r2SCAN meta-GGA run on alpha-aluminium oxide (R-3c) finished: cell length a = 4.756 Å, lattice constant c = 12.99 Å [experiment: a = 4.765, c = 12.982 Å (sapphire)]
r2SCAN meta-GGA run on TiMoS3Se (P3m1), neutral Ti vacancy, 24-atom cell, from the pure elements (remark: doubtful: it includes the strain energy of another functional's geometry) finished: formation energy = 5.49 eV
r2SCAN meta-GGA run on Ru2BiTiO6 (R3) finished: net magnetic moment μ = 0.10 Bohr magnetons per atom
HSE06@PBE run on B3N2P (Imm2) finished: calculated energy band gap = 1.44 eV